Task: estimate the BLYP result for CrAg$_{3}$S$_{4}$ in P$\bar{4}$3m.
Answer: density of states N(E) averaged over approximately E$_{F}$ ± 0.2 eV 0.535 states/eV per atom, spin polarization P close to the Fermi level 61.29 % and maximum site-projected spin moment 1.311 Bohr magnetons

Task: estimate the SevenNet-l3i5 (machine-learned potential) result for LaLuY$_{2}$O$_{6}$ in Pm.
Answer: polycrystalline transverse sound velocity 2.416 km s⁻¹ and Debye temperature from elastic wave velocities 333.3 K